With MS-B86bl, we obtain for the neutral F vacancy (VF) in Cs₂HgF₆ (Fm3̄m, cubic) (36-atom supercell, referenced to the pure elements) (remark: doubtful: it includes the strain energy of another functional's geometry) a formation energy of 0.25 eV.